Calculated properties

monoclinic hafnium titanium chromium nitride (Hf2Ti2CrN4) (Cm) by HSE (remark: doubtful: it includes the strain energy of another functional's geometry) => energy relative to the composition-weighted average of Ti4CrN4 and Hf4CrN4 in their I4/m forms 30.16 meV/atom